Computed values

Crystal & Symmetry & Case & Method & Remark & Hole mass (harmonic mean over directions) [m_e] \\
\hline
ordered KTa$_{0.5}$Nb$_{0.5}$O$_3$ & #160 & under biaxial strain of +0.75% in the (0001) plane & DFT (PBE) & doubtful & 1.655 \\